Calculated properties

r2SCAN+rVV10//rev-vdW-DF2 predicts that the elementary step HCOOH* → HCO* + OH* on the Rh(211) surface precovered by acetylacetonate (1.7 per nm²) (1.78 nm² cell, acac: acetylacetonate) (remark: the same calculation in rev-vdW-DF2 missed its lab check on clean surfaces' barriers; the slab's lower magnetic state isn't used) has an intrinsic activation energy of the surface step, from the adsorbed reactant of 0.47 eV and a reverse activation barrier from the separately adsorbed products of 1.17 eV.
r2SCAN+rVV10 gives the reaction AlCl2* → AlCl* + Cl* (decomposition of an adsorbed fragment; the group's Cl moves to a surface Si atom that is two bonds from its site, and its Al atom bonds to a surface Si atom that is bonded to its site) at the two atoms of one dimer (Si-AlCl2 and Si-Cl) on otherwise clean 2×1 surface of fully strained Si0.5Ge0.5(001) on Si, in-plane strain −2.0% (2.36 nm² cell) (remark: one random arrangement of the alloy; the surface rearranged as it relaxed) a R(Cl-Si) in the transition-state geometry, new bond of 2.14 Å, a R(Al-Si) in the transition-state geometry, new bond of 3.06 Å, a TS bond length of the Al–Cl bond that is cleaved of 2.87 Å and a lower bound on the magnitude of the imaginary frequency at the transition state of 32 1/cm.
PBEsol ΔSCF on HSE06 geometries predicts that an O atom (bonded to 2 Si at 1.61 to 1.66 Å with an angle of 145°; 3.4 Å from the defect's centre; 0.5 Å into the amorphous SiO2 from the interface) at a Si dangling bond (backed by two Si and one Ge) (charge 0; spin moment 1 μB; 1.0 Å into the Si0.75Ge0.25 from the interface) in a stack of nitrided SiO2 on Si0.75Ge0.25(110) strained to Si (remark: atoms' shifts narrowly missed their lab check; one small model of the interface) has an initial-state contribution to the O 1s core-level shift relative to the mean line position inside defect-free amorphous SiO2 of 0.27 eV and a final-state contribution to the O 1s core-level shift relative to the mean line inside defect-free amorphous SiO2 of -1.02 eV.
PBEsol ΔSCF on r2SCAN+rVV10 geometries predicts that a C atom (bonded to 3 H and N; one of 6 alike) of intact adsorbed Sb(NMe2)3 on clean Cu(111) surface (coverage 1.14 per nm²) (remark: not checked against measurements) has a core-level C 1s binding-energy shift (relative to C bonded to 3 H and N in gaseous Sb(NMe2)3, after adding the adsorbate-free surface's work function) of -1.08 eV.
HSE06-D3(BJ) on r2SCAN+rVV10 geometries gives a parallel bilayer of CdCl2 on ZrSe2 midway between AbC AbC and AbC BcA stacking (sites lettered from the bottom, anions in capitals, strained to a common lattice) (remark: not checked against measurements) a dipole potential step (upper vacuum relative to lower vacuum) of 46.9 mV.
ωB97M-V/SMD//B3LYP-D4 predicts that the first intermediate along the aqueous NH2O⁻-mediated breaking of the Si-Si bond in SiHF2-SiH3 (model cluster for silicon) (3 further explicit waters, etchant at 1 mol/L, associative path; at this point: adduct) has a Wiberg index of the scissile Si–Si bond to the leaving group of 0.90, an intrinsic atomic orbital partial charge on the central silicon atom of 1.31 e, an IAO-derived partial atomic charge on the Si being displaced of 0.28 e and a Wiberg bond index (WBI) for the new Si-O bond of 0.51.
ωB97M-V//ωB97X-D3(BJ) gives the gas-phase protolysis Ta(CH3)Cl2F2 + HF → TaCl2F3 + CH4 (remark: this method missed its lab check on transition metals' reaction enthalpies) a ΔH_rxn at 298 K of -161.4 kJ/mol, a free enthalpy of reaction Δ_rG at 100 °C and 1 bar of -154.6 kJ/mol, a free enthalpy of reaction Δ_rG at 200 °C and 1 bar of -152.8 kJ/mol, a free enthalpy of reaction Δ_rG at 300 °C and 1 bar of -150.8 kJ/mol and a free enthalpy of reaction Δ_rG at 400 °C and 1 bar of -148.6 kJ/mol.
HISS gives an O vacancy with 2 N in place of 2 O beside it near the interface of monoclinic HfO2(001) on amorphous SiO2 (0.7 Å into the monoclinic HfO2 from interface 1) (remark: one site in one model; a metastable level in HSE06; the same calculation in HSE06 missed its lab check) a trap energy above the monoclinic HfO2 valence band, +1/0 transition of 2.69 eV.
ωB97M-V/SMD//B3LYP-D4 with no outer waters predicts that the aqueous conversion of [Ti(C2O4)3]²⁻ (distorted octahedral, singlet, ligand bound by 6 carboxyl O) to [Ti(C2HO4)(C2O4)2(OH)]²⁻ (octahedral, singlet, ligand bound by 5 carboxyl O, protonated at carboxyl O) (balanced by liquid water; ligand, in any protonation state: oxalate) (remark: not checked against measurements) has a standard Gibbs energy change (ΔG°, 25 °C) of 23.5 kJ/mol.
optB88-vdW//rev-vdW-DF2 predicts that Si2H6* dissociation to SiH3SiH2* + H* on the Co/Si termination of CoSi(100), Cp-precovered at 1.9 nm⁻² (1.56 nm² cell) (remark: the same calculation in rev-vdW-DF2 missed its lab check on clean surfaces' barriers) has a reverse activation barrier from the separately adsorbed products of 0.59 eV and a transition-state energy relative to the gas-phase reactant of -1.94 eV.
HSE06 on r2SCAN+rVV10 geometries gives 2H-WSe2 (P63/mmc) with Br on 6.25% of the Se sites (2.0×10²¹ cm⁻³) (bulk layered crystal, periodic array of neutral dopants, at the undoped r2SCAN+rVV10 lattice, no spin-orbit coupling) (remark: this method missed its lab check) a calculated E_g(charged) − E_g(neutral) for the undoped host with as many extra electrons in jellium of -0.047 eV.
r2SCAN with half a core hole gives an O atom (neighbours Zn at 1.91 Å (which has 5 O), Zn at 1.92 Å (4 O), In at 2.24 Å (4 O); 3.1 Å from the defect) at an O vacancy (charge 0; the missing O was bonded to 3 In; nearest metals In at 1.3 Å, In at 1.7 Å, In at 3.4 Å, Zn at 3.5 Å and In at 3.5 Å) in In-Zn-O in the amorphous phase (In:Zn at. ratio 2:1) (remark: such values missed their lab check; a learned potential made the glass; the structure isn't a minimum in HSE06; it may ionize in a larger cell; includes a lasting rearrangement of the glass) an oxygen K-edge absorption threshold shift ΔE relative to the same atom in the absence of the defect of -0.53 eV and an E_centroid(with defect) − E_centroid(without defect) for the same atom's O K-edge absorption of -0.07 eV.
LC-ωPBE-D3(BJ)/SMD//B3LYP-D4 gives aqueous-phase acidic hydrolysis of the silicon–nitrogen bond by H3O⁺ in silicon nitride modeled as the SiF3-N(SiH3)2 cluster (6 further explicit waters, etchant at 1 mol/L, associative path) (remark: this method missed its lab check; probably too high, as the hydronium must stay beside the bond) a TS4 Gibbs energy ΔG referenced to the separate reactants at 25 °C (Si–N bond rupture) of 24.0 kJ/mol and a relative Gibbs energy of the post-reaction complex (25 °C, separated reactants as zero) of -9.3 kJ/mol.
PBEsol predicts that the Ga-doped (10-12)[1-210] symmetric tilt GB in hcp Ru (one solute atom per 0.69 nm²) (remark: only its sign in r2SCAN was checked against measurements) has a free-surface minus interface segregation energy per solute atom (Rice-Wang, negative = embrittling), with the most stable site on either fracture surface of -1.24 eV.
LAK + Landauer transport predicts that Mo substituting for Ru at the Σ3 (111)[1-10] symmetric tilt grain boundary in CsCl-type RuAl (1.62 solute atoms per nm²) (remark: the same calculation in r2SCAN missed its lab check on pure metals' clean boundaries; may not be converged) has a change in specific resistance relative to the clean grain boundary of 0.15 fΩ m², a specific resistance (resistance × area) of 1.67 fΩ m², a mean electron reflection probability of 69.9 % and a conductance per area from the Landauer formula of 0.4176 ×10¹⁵ S/m².
r2SCAN predicts that a vanadium substitutional on titanium in tausonite (strontium titanium trioxide) has a Q_Bader(V), q = +1 of 2.37 e, a Q_Bader(V), q = 0 of 2.20 e, a Q_Bader(V), q = -1 of 2.00 e and a Q_Bader(V), q = -2 of 1.85 e.